DFT results

Rb2Sn2O3 in Cmcm / r²SCAN with spin-orbit coupling / bandgap computed using r2SCAN with SOC 1.83 eV
antimony chloride oxide in P2_1/c / r²SCAN with spin-orbit coupling / bandgap computed using r2SCAN with SOC 3.30 eV